{"compound": "GaN", "system": "(B_Ga–v_Ga) defect complex, charge-state-specific ground-state geometry", "method": "r²SCAN", "remark": "the spin is unsure; not checked against measurements", "transition level ε(0/-) measured from the VBM [eV]": 0.99, "pressure dependence of the (0/-1) level above EV, d(ET − EV)/dP [meV/GPa]": -2, "d[EC − ε(0/-1)]/dP [meV/GPa]": 37}
{"compound": "HfZrO4", "space_group": "Pc", "system": "Ge on Hf's site, net spin 1 μB at charge +1 and 0 μB at charge 0", "method": "DD-r2SCAN", "remark": "the host itself traps this carrier about as well", "transition level ε(+/0) measured from the VBM [eV]": 1.09, "transition level ε(+/0) measured down from the CBM [eV]": 5.24}
{"compound": "cubic Y2O3", "space_group": "Ia-3", "system": "interstitial Co", "method": "r2SCAN with HSE06 band edges", "remark": "a lower state may be missing; less sure for a partly filled d or f shell; a charge may not be stable; the carriers may be the host's own; the host's gap may be too narrow", "transition level ε(-/2-) measured from the VBM [eV]": 5.55, "transition level ε(-/2-) measured down from the CBM [eV]": 0.10}
{"compound": "rhombohedral MoS2", "system": "point defect Pt_Mo", "method": "HSE", "remark": "spin-orbit coupling matters here, and is left out; less sure for a partly filled d or f shell; a charge may not be stable", "transition level ε(-/2-) measured from the VBM [eV]": 1.10, "transition level ε(-/2-) measured down from the CBM [eV]": 0.19}